Calculated properties

Electron transport in Ir2ZnS4 [Fd-3m] was studied in HSE06 + spin-orbit coupling, where its Seebeck coefficient S at T = 300 K and doping concentration 1e+18 cm⁻³ equals -562 μV/K, its Seebeck coefficient S at T = 300 K and doping concentration 1e+19 cm⁻³ equals -365 μV/K, its Seebeck coefficient S at T = 300 K and doping concentration 1e+20 cm⁻³ equals -181 μV/K and its Seebeck coefficient S at T = 300 K and doping concentration 1e+21 cm⁻³ equals -74 μV/K.
Within r²SCAN + spin-orbit coupling, electron transport in Ba3SeS2 [Immm] is found to have a Seebeck coefficient S at T = 300 K and doping concentration 1e+18 cm⁻³ of -502 μV/K, a Seebeck coefficient S at T = 300 K and doping concentration 1e+19 cm⁻³ of -306 μV/K, a Seebeck coefficient S at T = 300 K and doping concentration 1e+20 cm⁻³ of -129 μV/K and a Seebeck coefficient S at T = 300 K and doping concentration 1e+21 cm⁻³ of -33 μV/K.
Within HSE06, p-type carriers in HoN (holmium nitride) [Fm-3m] is found to have a Seebeck coefficient S at T = 300 K and doping concentration 1e+18 cm⁻³ of 506 μV/K, a Seebeck coefficient S at T = 300 K and doping concentration 1e+19 cm⁻³ of 310 μV/K, a Seebeck coefficient S at T = 300 K and doping concentration 1e+20 cm⁻³ of 135 μV/K and a Seebeck coefficient S at T = 300 K and doping concentration 1e+21 cm⁻³ of 37 μV/K.
Electrons in Ca2ZnMoO6 [P21/c] was studied in HSE06 + spin-orbit coupling, where its Seebeck coefficient S at T = 300 K and doping concentration 1e+18 cm⁻³ equals -642 μV/K, its Seebeck coefficient S at T = 300 K and doping concentration 1e+19 cm⁻³ equals -445 μV/K, its Seebeck coefficient S at T = 300 K and doping concentration 1e+20 cm⁻³ equals -256 μV/K and its Seebeck coefficient S at T = 300 K and doping concentration 1e+21 cm⁻³ equals -113 μV/K.
Within r²SCAN + spin-orbit coupling, electron transport in MgSnF6 (magnesium hexafluorostannate) [R-3] is found to have a Seebeck coefficient S at T = 300 K and doping concentration 1e+18 cm⁻³ of -441 μV/K, a Seebeck coefficient S at T = 300 K and doping concentration 1e+19 cm⁻³ of -248 μV/K, a Seebeck coefficient S at T = 300 K and doping concentration 1e+20 cm⁻³ of -89 μV/K and a Seebeck coefficient S at T = 300 K and doping concentration 1e+21 cm⁻³ of -21 μV/K.
P-type carriers in KSr4B3O9 [Ama2] was studied in HSE06 + spin-orbit coupling (remark: The holes are so heavy that they may hop rather than move in bands, which the calculation assumes), where its Seebeck coefficient S at T = 300 K and doping concentration 1e+18 cm⁻³ equals 711 μV/K, its Seebeck coefficient S at T = 300 K and doping concentration 1e+19 cm⁻³ equals 512 μV/K, its Seebeck coefficient S at T = 300 K and doping concentration 1e+20 cm⁻³ equals 314 μV/K and its Seebeck coefficient S at T = 300 K and doping concentration 1e+21 cm⁻³ equals 119 μV/K.
Electron transport in VBiBa2O6 [Cmc21] was studied in HSE06 + spin-orbit coupling, where its Seebeck coefficient S at T = 300 K and doping concentration 1e+18 cm⁻³ equals -594 μV/K, its Seebeck coefficient S at T = 300 K and doping concentration 1e+19 cm⁻³ equals -396 μV/K, its Seebeck coefficient S at T = 300 K and doping concentration 1e+20 cm⁻³ equals -202 μV/K and its Seebeck coefficient S at T = 300 K and doping concentration 1e+21 cm⁻³ equals -30 μV/K.
Within HSE06 + spin-orbit coupling, electron transport in mullite-type Al5O9B is found to have a Seebeck coefficient S at T = 300 K and doping concentration 1e+18 cm⁻³ of -401 μV/K, a Seebeck coefficient S at T = 300 K and doping concentration 1e+19 cm⁻³ of -211 μV/K and a Seebeck coefficient S at T = 300 K and doping concentration 1e+20 cm⁻³ of -68 μV/K.
P-type carriers in AuLaSrS3 [Cmcm] was studied in HSE06 + spin-orbit coupling, where its Seebeck coefficient S at T = 300 K and doping concentration 1e+18 cm⁻³ equals 551 μV/K, its Seebeck coefficient S at T = 300 K and doping concentration 1e+19 cm⁻³ equals 357 μV/K, its Seebeck coefficient S at T = 300 K and doping concentration 1e+20 cm⁻³ equals 187 μV/K and its Seebeck coefficient S at T = 300 K and doping concentration 1e+21 cm⁻³ equals 71 μV/K.
Within r²SCAN + spin-orbit coupling, p-type carriers in GeSiO4 [I-4] (remark: The holes are so heavy that they may hop rather than move in bands, which the calculation assumes) is found to have a Seebeck coefficient S at T = 300 K and doping concentration 1e+18 cm⁻³ of 881 μV/K, a Seebeck coefficient S at T = 300 K and doping concentration 1e+19 cm⁻³ of 683 μV/K, a Seebeck coefficient S at T = 300 K and doping concentration 1e+20 cm⁻³ of 484 μV/K and a Seebeck coefficient S at T = 300 K and doping concentration 1e+21 cm⁻³ of 286 μV/K.
Within HSE06 + spin-orbit coupling, electron transport in Mo2ScTlO8 [P-3m1] is found to have a Seebeck coefficient S at T = 300 K and doping concentration 1e+18 cm⁻³ of -647 μV/K, a Seebeck coefficient S at T = 300 K and doping concentration 1e+19 cm⁻³ of -450 μV/K, a Seebeck coefficient S at T = 300 K and doping concentration 1e+20 cm⁻³ of -255 μV/K and a Seebeck coefficient S at T = 300 K and doping concentration 1e+21 cm⁻³ of -75 μV/K.
Within r²SCAN + spin-orbit coupling, p-type carriers in perovskite potassium magnesium fluoride [Pm-3m] is found to have a Seebeck coefficient S at T = 300 K and doping concentration 1e+18 cm⁻³ of 806 μV/K, a Seebeck coefficient S at T = 300 K and doping concentration 1e+19 cm⁻³ of 608 μV/K, a Seebeck coefficient S at T = 300 K and doping concentration 1e+20 cm⁻³ of 410 μV/K and a Seebeck coefficient S at T = 300 K and doping concentration 1e+21 cm⁻³ of 214 μV/K.